In2PAs (No. 1) | DFT-r2SCAN | calculated band gap: 0.52 eV
TiNbN2 (P-6m2), (11-20) surface, 7.3 Å film | DFT-PBEsol | γ_surf: 2.87 J m⁻²
B2 AlRu (Pm-3m), (110) surface, 4.2 Å film | DFT-PBE | WF: 4.69 eV
1T-TiSSe (No. 156), nanosheet, 1-layer-thick film | rev-vdW-DF2 | electronic DOS in a window of about ±0.2 eV centered on the Fermi energy: 0.245 states/eV per atom
SnGe3O8 (C222) | rigid-ion Morse (force field) | formation energy referenced to the I41/amd phases of SnO2 and GeO2: 23.18 meV atom⁻¹
rutile GeO2 (P42/mnm), Cl substituting for O, 1 in 16 | DFT-PBEsol | lattice parameter along the a axis: 4.560 angstrom | unit-cell edge length c: 2.955 angstrom | doped-site bond distance d_avg, averaged over the 3 nearest neighbours: 2.283 angstrom | relative change in mean atomic volume: 8.532 %
LiCuO (I4/mmm), (100) surface, 8.5 Å film | PBE+D3 | WF: 5.43 eV
FeB-type titanium monosilicide | WC | electronic DOS in a window of about ±0.2 eV centered on the Fermi energy: 0.315 states/eV per atom
TiVO4 (Cmmm), (010) surface, 6.5 Å film | BLYP | largest atomic spin magnetic moment: 0.974 Bohr magnetons
CoNiCu (I4mm), (110) surface, 5.2 Å film | EAM (force field) | γ_surf: 1.81 J m⁻²
rock salt yttrium bismuthide (No. 225), (0 0 1) face, 12.7-Å-thick slab | RPBE | WF: 3.86 eV
Li4TiZr3 (No. 107) | DFT-PBEsol | formation enthalpy: 0.11 eV atom⁻¹
TaHfTe4 (No. 10), I at the Te position (next to 1 Hf and 2 Ta), with 12.5% iodine | rev-vdW-DF2 | lattice parameter along the a axis: 6.634 angstrom | cell length b: 3.805 angstrom | unit-cell edge length c: 6.817 angstrom | doped-site bond distance d_avg, averaged over the 3 nearest neighbours: 2.965 angstrom | relative change in mean atomic volume: 2.192 %
AlGaIn2SbAs3 (No. 8) | DFT-PBEsol | formation enthalpy: -0.18 eV atom⁻¹
PtIrHf2Si2 (No. 26), neutral interstitial Si, 24-atom simulation cell, with respect to the elemental phases | vdW-DF-cx (remark: doubtful: it includes the strain energy of another functional's geometry) | formation energy E_f: 4.21 eV
Mg17Tl6Al6 (C2), neutral Mg vacancy (site 7 of 9), 29-atom cell, from the pure elements | PET-OMat-S (machine-learned potential) | formation energy E_f: 0.12 eV